Calculated properties

4H-SiC(000-1) that is otherwise covered with H, reaction B(CH3)3(g) → B(CH3)2* + CH3* (dissociative adsorption) at two neighbouring top atoms (bare C and bare C), 0.98 nm² surface cell | RPBE//r2SCAN+rVV10 (remark: not checked against measurements) | overall reaction energy, from the separated reactants to the product -2.34 eV